Computed values

- single Co adatom on Mo(110) covered by one pseudomorphic Nb layer: r2SCAN+rVV10 (remark: not checked against measurements; functionals disagree on its spin; the added element's arrangement is assumed) lowest-barrier direction's hop activation energy 0.323 eV
- single Cu adatom on Ru(0001) covered by one pseudomorphic Rh layer: DFT-PBEsol (remark: not checked against measurements; the added element's arrangement is assumed) lowest-barrier direction's hop activation energy 0.108 eV
- single Ru adatom on Cu(111) covered by one pseudomorphic Zn layer: DFT-PBEsol (remark: not checked against measurements; the adatom is metastable, as it's lower once it enters or rearranges the surface; functionals disagree on its spin; the added element's arrangement is assumed) lowest-barrier direction's hop activation energy 0.361 eV